Simulation summary

LaIrSi2 (lanthanum iridium silicide) (space group #63)
functional: r2SCAN meta-GGA
net spin moment: 0.00 μ_B/atom

UAl3Si (uranium aluminum silicide) (space group #65)
functional: r2SCAN meta-GGA
maximum local moment m_max: 2.01 μB
volume magnetization μ0M: 0.00 T
magnitude of the spin polarization at the Fermi level: 0.0 %
FM stabilisation energy against the most favourable competing order: -94 meV per magnetic atom

BaSn(BO3)2 (space group #148)
functional: r2SCAN meta-GGA
net spin moment: 0.00 μ_B/atom

magnesium oxide (space group #194)
functional: r2SCAN meta-GGA
mass density: 3.58 g cm⁻³
energy above the convex hull of competing phases: 54 meV atom⁻¹
cohesive energy: 5.19 eV atom⁻¹
experiment: MgO (Fm-3m): cohesive energy 991 kJ/mol (0 K, from formation enthalpies); MgO (periclase, Fm-3m): density 3.6 g/cm³ (298 K)

ThPd2GeSi (space group #107), (112) face
functional: r2SCAN+rVV10
surface formation energy: 1.67 J/m^2

thallium(I) oxide (space group #166), (0001) face
functional: r2SCAN+rVV10
IP: 5.05 eV

γ-GaSe (space group R3m)
functional: r2SCAN+D4
net spin moment: 0.00 μ_B/atom

bismuth trifluoride (space group #62)
functional: r2SCAN meta-GGA
net spin moment: 0.00 μ_B/atom

BP with dopant densities of 10^19.05 cm⁻³ for Be and 10^16 cm⁻³ for O after growth at 1100 °C with anion share 1
functional: VASP (PBEsol with hybrid band edges)
log₁₀ of the valence-band hole concentration in cm⁻³: 18.82
acceptor ionization energy EA: 0.0792 eV
decimal logarithm of the compensation charge density in cm⁻³: 17.06
thermodynamic supersaturation: 1.43 eV

Cu2CdO4 (copper cadmium oxide) (space group #70)
functional: r2SCAN meta-GGA
net spin moment: 0.00 μ_B/atom

RbPd2P2 (rubidium palladium phosphide) (space group #139)
functional: DFT (PBE)
average volume per atom: 23.4 A^3/atom

Gd5Ni2 (space group C2/c)
functional: r2SCAN meta-GGA
net spin moment: 5.61 μ_B/atom

PdTa2Se6 (palladium tantalum selenide) (space group #12)
functional: r2SCAN+rVV10
average volume per atom: 22.3 A^3/atom

Si: silicon with 1 P added and 3 Si removed, in charge state +1, structure e8015f
functional: our DFT code (PBEsol)
E − E_initial: -0.46 eV

1:1:1 Br/I/NC-terminated 3C-SiC(111) (Si face)
functional: VASP (PBE)
remark: counted from the hydrogen-terminated face
additional surface stress: -7.46 N/m

TlCu4Ga3Cl16 (thallium copper gallium chloride) (space group #21)
functional: HSE06 hybrid DFT
computed band gap: 1.74 eV